C15 MgZn2 by r²SCAN => minimum over directions of the r2SCAN phonon-limited resistivity ρ at room temperature 6.44 micro-ohm cm, resistivity anisotropy ρ_max/ρ_min (r2SCAN) 1, ρ_ph(77 K) from Ziman's resistivity formula 1.03 micro-ohm cm, temperature coefficient of resistivity (TCR) due to electron-phonon scattering at room temperature, calculated with r2SCAN 0.36 % per K, τ_Drude (300 K, r2SCAN) 18.9 fs, plasma energy ħω_p (r2SCAN) 6.34 eV
Li1 Ni2 P2 (#139) by r²SCAN => minimum over directions of the r2SCAN phonon-limited resistivity ρ at room temperature 18.59 micro-ohm cm
B2 Li7 (#187) by r²SCAN => minimum over directions of the r2SCAN phonon-limited resistivity ρ at room temperature 9.60 micro-ohm cm, resistivity anisotropy ρ_max/ρ_min (r2SCAN) 4.31, ρ_ph(77 K) from Ziman's formula with r2SCAN 1.39 micro-ohm cm, temperature coefficient of resistivity (TCR) due to electron-phonon scattering at room temperature 0.42 % per K, τ_Drude (300 K, r2SCAN) 12.3 fs, plasma energy ħω_p (r2SCAN) 5.54 eV
La1 Re1 Si1 (#129) by r²SCAN => minimum over directions of the r2SCAN phonon-limited resistivity ρ at room temperature 57.59 micro-ohm cm, resistivity anisotropy ρ_max/ρ_min (r2SCAN) 1.97, ρ_ph(77 K) from Ziman's formula with r2SCAN 13.68 micro-ohm cm, temperature coefficient of resistivity (TCR) due to electron-phonon scattering at room temperature, calculated with r2SCAN 0.35 % per K, τ_Drude (300 K, r2SCAN) 6.2 fs, plasma energy ħω_p (r2SCAN) 3.39 eV